Calculated properties

HfO$_{2}$ (Pca2$_{1}$), point defect $\mathrm{As_{i}}$, in the lowest-energy configuration along its migration path
functional: HSE06
remark: a rival form or path lies close; not checked against measurements
relaxation volume at charge -1, Fermi level at the top of the valence band: 22.4 Å³
V$_{rel}$ (q = -1, E$_{F}$ = CBM): 21.0 Å³

α-Al$_{2}$O$_{3}$, $\mathrm{Si_{Al}}$-$\mathrm{V_{O}}$, charge-state-specific ground-state geometry
functional: r2SCAN
remark: not checked against measurements
relaxation volume at charge -1, Fermi level at the top of the valence band: 7.3 Å³
V$_{rel}$ (q = -1, E$_{F}$ = CBM): -0.6 Å³
strain derivative of the defect formation energy, dE_f/dε, for biaxial tension in the (001) plane, q = -1, E$_{F}$ at the VBM: -239 meV/%
strain derivative of the defect formation energy for uniaxial stress along [100] (tensile strain positive), charge state -1, E$_{F}$ at the VBM, minimum over defect orientations: -214 meV/%
maximum strain derivative of the defect formation energy over orientations, uniaxial tension along [100], charge state -1, Fermi level at the VBM: 39 meV/%